We ran HISS on V_Ga near the SiO₂/GaN interface on the polar faces of GaN (d = 3.9 Å from interface 2 into GaN, (0001̄) N-face of GaN abutting SiO₂, NN: 4 N) (remark: one site in one model; a metastable level in HSE06; the defect moves or rebonds away from this site; not converged with the cell's size; the same calculation in HSE06 missed its lab check) and found that its +2/+1 trap level above the GaN valence band edge is 2.09 eV.

We ran r²SCAN+rVV10 on rescaled rev-vdW-DF2 geometries on outward diffusion of F at the Si-terminated IrSi(011) surface (axes b < a < c, 1.3 F atoms/nm², from its most stable site up to 2.15 Å deep to that on the surface) (remark: not checked against measurements; a host atom moved far off its site; the saddle leads to a state with a displaced host atom) and found that its overall energy barrier without zero-point correction is 1.76 eV.

We ran harmonic transition-state theory on r²SCAN+rVV10//rev-vdW-DF2 on Si₂H₆* → 2 SiH₃* on N(CH₃)₂-precovered Mo(321) (3.6 N(CH₃)₂/nm²) (in-plane cell area 1.11 nm²) (remark: the same calculation in rev-vdW-DF2 missed its lab check on clean surfaces' barriers; the layer rearranges into a higher form than its reference, and a lower one may exist; getting through the layer probably has a higher barrier; only an estimate, as no saddle converged) and found that its log₁₀ of the reaction probability per gas-surface collision at 300 °C, without blocking by the layer is -0.1.

We ran hybrid DFT (HSE06) on Cu on Ce's site in ceria (CeO2) (Fm-3m) (remark: less sure for a partly filled d or f shell; r2SCAN misplaces the host's 4f levels; an unsure finite-size correction; the host's gap may be too narrow; this method missed its lab check) and found that its charge-state transition level (+5/+4) referenced to the VBM is 1.09 eV and its charge-state transition level (+5/+4) under the CBM is 2.53 eV.

When free-standing wz-ZnO(0001) (bulk space group P6_3mc, thickness of 6 cation layers) ((2×2) surface cell of 36 Å², F⁻ added to the positive face and H⁺ to the negative face, 4 of each) is calculated with r²SCAN on r²SCAN+rVV10 geometries (remark: not checked against measurements; the relaxation didn't fully converge; unsure, as the film's gap is nearly or fully closed in r2SCAN+rVV10; without spin, though a triplet is lower in r2SCAN+rVV10; includes the effect of the field from its faces' net charge; the bare film is only metastable), the reaction energy relative to the bare film per pair of charges added to the surfaces, with uptake of HF (negative if favorable) is -1.052 eV.

We ran LAK on r²SCAN geometries on a Zn atom (with a share of the trapped electrons; neighbours O at 1.94, 2.05 and 2.31 Å; nearest metal Ga at 2.49 Å; 3.03 Å from the defect) at interstitial H (charge -1; as a hydroxyl; nearest metals Ga at 2.4 Å, Ga at 2.5 Å, Ga at 2.5 Å, Ga at 2.6 Å and Zn at 2.6 Å) in amorphous GaZnO_x (Ga/Zn = 5/1) (remark: such values missed their lab check; a learned potential made the glass; metals trap two of the electrons; includes a lasting rearrangement of the glass) and found that its ⁶⁷Zn quadrupolar coupling constant C_Q is 31.2 MHz and its quadrupolar asymmetry parameter η_Q is 0.59.

When the reaction Sn(tfac)3* + F* → Sn vacancy + SnF(tfac)3(g) (tfac = trifluoroacetylacetonate) at a top Sn atom (originally bonded to 6 F) on SnF4(001) (1.65 nm² cell) is calculated with rev-vdW-DF2//r²SCAN+rVV10 (remark: not checked against measurements; a state may be metastable; crowded by its periodic images), the energy required for desorption of the etch product is 2.67 eV.

We ran r²SCAN on HSE06 geometries on gold substituting for zirconium in monoclinic ZrO₂ (charge -2, spin 1/2, about C1 symmetry, nucleus: Zr with 7 O at 2.07 to 2.30 Å, 3.05 Å from the atom with the most spin) (remark: hardly checked against measurements for such a metal; the isotropic part lacks core polarization; in a test radical the isotropic part was over 25% off the all-electron value) and found that its b(⁹¹Zr) (axial hf coupling, A∥ = a + 2b) is -0.25 MHz.